{"formula": "Ga4NiCo2Y", "sg": "R-3m, #166", "case": "under uniaxial strain of -0.5% in the [0001] direction", "xc": "HISS", "average volume per atom [Å³ per atom]": 14.6}
{"formula": "Mg2CdZr", "sg": "P4/mmm, #123", "xc": "PET-MAD-S 1.6 (machine-learned potential)", "average volume per atom [Å³ per atom]": 21.4}
{"formula": "Cu2MnB4", "sg": "Immm, #71", "xc": "hybrid DFT (HSE06)", "net spin moment [μB/atom]": 0.45}
{"formula": "BaRu2Ga5", "sg": "Immm", "xc": "DFT (r2SCAN)", "formation energy from the elements [eV atom⁻¹]": -0.37}